Computed values

HgP2 (space group P63/mmc) | r²SCAN+rVV10 | formation energy 0.04 eV/atom
BeMgF<sub>4</sub> (space group I4<sub>1</sub>/amd, tetragonal) | HSE06 hybrid DFT | formation energy -3.50 eV/atom
Ba(O2)2 (space group Immm) | r²SCAN+rVV10 | formation energy -1.24 eV/atom
Y<sub>2</sub>O<sub>3</sub> (space group R-3c, rhombohedral) | HSE06 hybrid DFT | formation energy -3.67 eV/atom [measured: Y2O3 (Ia-3): formation enthalpy -1905.3 kJ/mol (298 K)]
tetragonal TlIn₃Ga₄N₈ (space group P4̄) | r2SCAN meta-GGA | formation energy -0.22 eV/atom
SnMg<sub>2</sub>I<sub>6</sub> (space group P-31m, trigonal) | r²SCAN+rVV10 | formation energy -0.98 eV/atom
AlGa<sub>2</sub>Ge<sub>3</sub>As<sub>3</sub>O<sub>18</sub> (space group P4<sub>2</sub>nm, tetragonal) | r²SCAN+rVV10 | formation energy -1.89 eV/atom
GaAuHf (space group P-6m2, hexagonal) | r2SCAN meta-GGA | formation energy -0.57 eV/atom
NbRhCa<sub>2</sub>O<sub>6</sub> (space group P2<sub>1</sub>/c, monoclinic) | HSE06 hybrid DFT | formation energy -2.54 eV/atom
BiIn<sub>2</sub>Ni<sub>3</sub> (space group P6/mmm, hexagonal) | r2SCAN meta-GGA | formation energy -0.08 eV/atom
V4InB4 (space group Immm) | r2SCAN meta-GGA | formation energy -0.74 eV/atom
spinel Mn<sub>3</sub>ZnLi<sub>2</sub>O<sub>8</sub> | r2SCAN meta-GGA | formation energy -2.11 eV/atom
Pd<sub>20</sub>Y<sub>3</sub>Ge<sub>6</sub> (space group Fm-3m, cubic) | r2SCAN meta-GGA | formation energy -0.68 eV/atom
Co<sub>2</sub>ScGe (space group Fm-3m, cubic) | r2SCAN meta-GGA | formation energy -0.41 eV/atom
ScB<sub>3</sub>C<sub>3</sub> (space group P-62m, hexagonal) | r2SCAN meta-GGA | formation energy -0.36 eV/atom
VTi<sub>4</sub>C<sub>5</sub> (space group I4/m, tetragonal) | r2SCAN meta-GGA | formation energy -0.89 eV/atom
thorutite (Ti<sub>2</sub>ThO<sub>6</sub>) | r²SCAN+rVV10 | formation energy -3.66 eV/atom [measured: formation enthalpy -3095 kJ/mol (brannerite, drop solution calorimetry)]
TlRh (space group P4/mmm, tetragonal) | r²SCAN+rVV10 | formation energy 0.05 eV/atom
Ni<sub>3</sub>Mn (space group P6<sub>3</sub>/mmc, hexagonal) | r2SCAN meta-GGA | formation energy -0.17 eV/atom
ordered Ba<sub>1.5</sub>Sr<sub>0.5</sub>CaMoO<sub>6</sub> (space group P-4m2, tetragonal) | HSE06 hybrid DFT | formation energy -2.70 eV/atom
Zr<sub>24</sub>CaNa<sub>9</sub>N<sub>36</sub> (space group P-1, triclinic) | r2SCAN meta-GGA | formation energy -1.60 eV/atom
Cd<sub>2</sub>Pd<sub>2</sub>IrZr<sub>2</sub> (space group I4/mmm, tetragonal) | r2SCAN meta-GGA | formation energy -0.59 eV/atom
Mo<sub>7</sub>CrTlRb<sub>7</sub>Sb<sub>8</sub>O<sub>48</sub> (space group Cm, monoclinic) | r2SCAN meta-GGA | formation energy -1.90 eV/atom
Pt<sub>3</sub>Ba<sub>8</sub>P (space group R-3m, rhombohedral) | r²SCAN+rVV10 | formation energy -0.72 eV/atom
Sr12Be17O29 (space group F-43m) | r2SCAN meta-GGA | formation energy -2.98 eV/atom
Al<sub>9</sub>Ir<sub>2</sub> (space group P2<sub>1</sub>/c, monoclinic) | r2SCAN meta-GGA | formation energy -0.55 eV/atom
ThZn<sub>8</sub>Cu<sub>16</sub>Ge<sub>7</sub>S<sub>32</sub> (space group Cm, monoclinic) | B3LYP | formation energy -0.64 eV/atom
KNaGa2Ti4O12 (space group P21/m) | r2SCAN meta-GGA | formation energy -2.82 eV/atom
InCdBr<sub>3</sub> (space group Pnma, orthorhombic) | r2SCAN meta-GGA | formation energy -0.95 eV/atom
ordered Ta<sub>4</sub>Se<sub>0.5</sub>S<sub>0.5</sub> (space group Cm, monoclinic) | r2SCAN meta-GGA | formation energy -0.31 eV/atom
GeSi3 (space group Pmma) | r²SCAN+rVV10 | formation energy 0.01 eV/atom
NaGe (space group I4<sub>1</sub>/a, tetragonal) | r2SCAN meta-GGA | formation energy -0.15 eV/atom